DFT results

Crystal  Symmetry  Method  Total magnetic moment per atom [μ_B/atom]
TaI$_2$BrF$_6$  P1  r²SCAN+D4  0.0
Cu$_3$TlS$_2$  C2/m  r2SCAN  0.0
Be$_2$LaCaSi$_2$  P-3m1  PBEsol  0.0
Cd$_2$GeSiAs$_4$  I-4  r²SCAN+rVV10  0.0
ZnPt$_2$Li  P4/mmm  PBEsol  0.0
monoclinic nickel diphosphide  C2/c  r2SCAN  0.0
selenium disulphide  R-3m  rev-vdW-DF2  0.0
ZnMg$_2$  I4/mmm  r2SCAN  0.0
Sn$_3$MgBa  Pnma  r2SCAN  0.0
PdBa$_2$Te  R-3m  HSE06  0.0
Hg$_2$CaNa$_3$  P6/mmm  PBEsol  0.0
AuScSe2  R-3m  r2SCAN  0.0